one adsorbed W atom on the bare (100) surface of TaC by r²SCAN+rVV10 => distance to the nearest C atom (at its lowest site) 1.91 Å, height above the clean surface's outermost atom (at its lowest site) 1.73 Å, Bader charge (at its lowest site) 0.44 e, magnitude of its Hirshfeld spin moment (at its lowest site) 0.00 μB